DFT results

CaAuIn2 in No. 63 by r2SCAN → ω_p (E ∥ a) 5.0 eV, Drude plasma frequency along b 4.1 eV, c-axis plasma frequency 4.5 eV
2H-copper scandium oxide by r2SCAN → vibrational free energy at 50 K 62 meV per atom, vibrational free energy at 100 K 60 meV per atom, vibrational free energy at 200 K 49 meV per atom, vibrational free energy at 298 K 30 meV per atom, vibrational free energy at 600 K -63 meV per atom, vibrational free energy at 1000 K -243 meV per atom
Ta2FePtSn2 in I-42d, at 300 K by r2SCAN → cubic anharmonicity of the forces at classical thermal amplitudes as a percentage of the harmonic term 12, % of heat-carrying phonon scattering from 4ph processes 2, wave-like tunneling share of κ_L in percent 2
Cs2NaMnF6 in No. 139 by r2SCAN+U and HSE06 → static dielectric constant ε_0 7